MoNbO₅Br [P2₁, monoclinic] was studied in r²SCAN+rVV10, where its magnetic moment equals 0.0 μ_B/atom.
Within r2SCAN, PtLu₂ [P3̄m1, trigonal] is found to have a magnetic moment of 0.0 μ_B/atom.
Ga₂TeSe [R3m, rhombohedral] was studied in rev-vdW-DF2, where its magnetic moment equals 0.0 μ_B/atom.
Rh₇Si₆Te₈ [P2₁/c, monoclinic] was studied in r2SCAN, where its magnetic moment equals 0.0 μ_B/atom.
Within r2SCAN, GaAuBa₂ [Amm2, orthorhombic] is found to have a magnetic moment of 0.0 μ_B/atom.
CsAcRh4As4 [P4/mmm] was studied in r²SCAN+rVV10, where its magnetic moment equals 0.0 μ_B/atom.
Cu₂ZrP₂ [P3̄m1, trigonal] was studied in r2SCAN, where its magnetic moment equals 0.0 μ_B/atom.
Rb4K4I7Br [P-43m] was studied in r²SCAN+rVV10, where its magnetic moment equals 0.0 μ_B/atom.
UTl₃KO₅ [P2₁/m, monoclinic] was studied in r2SCAN, where its magnetic moment equals 0.0 μ_B/atom.
HfSiO₄ [I4₁/amd, tetragonal] was studied in LDA, where its magnetic moment equals 0.0 μ_B/atom.
Sn₂GaIrAc [P4/nmm, tetragonal] was studied in BEEF-vdW, where its magnetic moment equals 0.0 μ_B/atom.
Within r2SCAN, LaCuBi2 [I4/mmm] is found to have a magnetic moment of 0.0 μ_B/atom.
Within r2SCAN, GaAlS3 [P-3m1] is found to have a magnetic moment of 0.0 μ_B/atom.
LiBC3 [Pmm2] was studied in r²SCAN+rVV10, where its magnetic moment equals 0.0 μ_B/atom.
Within r²SCAN+rVV10, TiZnAg₂O₄ [C2/m, monoclinic] is found to have a magnetic moment of 0.0 μ_B/atom.
Within r2SCAN, Pd₂IrHf [P4/mmm, tetragonal] is found to have a magnetic moment of 0.0 μ_B/atom.
Within r²SCAN+rVV10, Ba₂AsI [R3̄m, rhombohedral] is found to have a magnetic moment of 0.0 μ_B/atom.
Within r2SCAN, CuLaCaO₄ [I4mm, tetragonal] is found to have a magnetic moment of 0.0 μ_B/atom.
Within r²SCAN+rVV10, La₃SbSe₃ [Cc, monoclinic] is found to have a magnetic moment of 0.0 μ_B/atom.
PbPt₂Y₂Gd₃ [I4̄2m, tetragonal] was studied in r2SCAN (remark: the magnetic order is undecided), where its magnetic moment equals 3.0 μ_B/atom.
Within r2SCAN, Ca2(PO4)I [P21/c] is found to have a magnetic moment of 0.0 μ_B/atom.
Ga₅InZr₂ [I4/mmm, tetragonal] was studied in r2SCAN, where its magnetic moment equals 0.0 μ_B/atom.
NbTe₃ [P2₁/m, monoclinic] was studied in rev-vdW-DF2, where its magnetic moment equals 0.0 μ_B/atom.
PbLi₂Cl₆ [C2/m, monoclinic] was studied in r²SCAN+rVV10, where its magnetic moment equals 0.0 μ_B/atom.
Within vdW-DF3-opt2, RbAs4O6Br [P6/mmm] is found to have a magnetic moment of 0.0 μ_B/atom.
K2Hf3Se6 [C2/m] was studied in PBE, where its magnetic moment equals 0.0 μ_B/atom.
ZnBaCl₄ [Pbcn, orthorhombic] was studied in r²SCAN+rVV10, where its magnetic moment equals 0.0 μ_B/atom.
Within r²SCAN+rVV10, Be₂PoTe [Pmc2₁, orthorhombic] is found to have a magnetic moment of 0.0 μ_B/atom.
Cu₄BrCl₃ [P4̄3m, cubic] was studied in r²SCAN+rVV10, where its magnetic moment equals 0.0 μ_B/atom.
Within r2SCAN, Ni₂ScSiC [Cmcm, orthorhombic] is found to have a magnetic moment of 0.1 μ_B/atom.
GaZnTeI [P3̄m1, trigonal] was studied in r²SCAN+rVV10, where its magnetic moment equals 0.0 μ_B/atom.
GaTlF₆ [R3̄, rhombohedral] was studied in optB86b-vdW, where its magnetic moment equals 0.0 μ_B/atom.